* W2MoS3Se3 in Cm: PBE+D3(BJ) average interlayer distance d 6.219 angstrom
* BiSb3Se2Te4 in Pm, No. 6: PBE+D3(BJ) average interlayer distance d 9.799 angstrom
* Sn3Ge5S4Se4 in Pm, No. 6: r2SCAN+rVV10 average interlayer distance d 11.01 angstrom
* In3Se2S in Cm, No. 8: r2SCAN+D3(BJ) average interlayer distance d 8.346 angstrom